First-principles data

When silicon boron oxide glass (B/(Si+B) = 0.48) is calculated with r2SCAN+rVV10 (remark: a learned potential made the glass), the mass per unit volume is 2.037 g/cm³, the Young's modulus (Y) is 37.4 GPa, the avg. CN of cations is 3.51, the average bond length d$_{avg}$ is 1.517 Å and the per-atom formation energy is -2.76 eV/atom.
When amorphous Al39Zr37Hf24 oxide is calculated with DFT-r2SCAN (remark: a learned potential made the glass), the ε$_{s}$ is 17.5.